Calculated properties

formula & case & theory & remark & E_m (10 Å, from lowest-energy site) [eV] \\
\hline
Co dissolved interstitially in a-SiCN:H with 21% H & charge q = 0, average of all cells & r²SCAN & not checked against measurements; the glass is a bond-switching model; the guest binds to a flaw of the glass in some cells; charge or spin leaves the guest in some cells; an electronic state is unsure & 2.52 \\